| Formula | Space group | Theory | Remark | Formation energy [eV/atom] |
|---|---|---|---|---|
| WPtS4 | P-3m1 | PBEsol | doubtful: it includes the strain energy of another functional's geometry | -0.5 |
| RuRhNiCu | Cmm2 | r²SCAN-L | doubtful: it includes the strain energy of another functional's geometry | 0.3 |
| LaNi2Ga | P6_3/mmc | PET-OMat-S (machine-learned potential) | - | -0.5 |
| IrCu4Ag | P3m1 | HSE06 | - | 0.1 |
| Al2CuAgO4 | P-6m2 | RPA@r²SCAN | - | -2.3 |
| Mg2NaAlTe4 | I-42m | vdW-DF3-opt2 | - | -0.8 |
| Co6InO8 | Fm-3m | r2SCAN | - | -1.1 |
| ZrCo5 | F-43m | PBEsol | - | -0.1 |
| Ga2Al2N3Sb | R3m | MS-B86bl | - | -0.4 |
| Rb2Sc2Bi2S | I4/mmm | LDA | doubtful: it includes the strain energy of another functional's geometry | -1.0 |
| CaAs | F-43m | PBEsol | - | -0.2 |
| Sn4P5N3 | R3 | HSE06 | doubtful: it includes the strain energy of another functional's geometry | 0.3 |
| Sc3Ag2In | P4/mmm | HSE06 | doubtful: it includes the strain energy of another functional's geometry | -0.4 |
| Hf2MnNi2 | Immm | MACE-MPA-0 (machine-learned potential) | - | -0.4 |
| W2V2STe7 | P3m1 | r²SCAN+D3(BJ) | - | -0.3 |
| Y2Mn3CoSi4 | P-4m2 | PET-OMat-S (machine-learned potential) | - | -0.7 |
| Rh3CuAl4 | Pmmm | vdW-DF-cx | doubtful: it includes the strain energy of another functional's geometry | -0.8 |
| Ba3MnBi2O9 | P-3m1 | PBEsol | - | -2.0 |
| TiTa4Cr5 | P4/mmm | LAK | doubtful: it includes the strain energy of another functional's geometry | 0.3 |
| Cd2Be3S3Se2 | Imm2 | PBEsol | - | -0.7 |
| ZrNiGe4 | P4/mmm | r2SCAN | - | -0.2 |
| BaNi2Si | Pmmn | r2SCAN | - | -0.5 |
| MnPt2Li | Fm-3m | r2SCAN | not the ground state | -0.6 |
| MgMn3SeTe3 | Amm2 | PBEsol | not the ground state | -0.1 |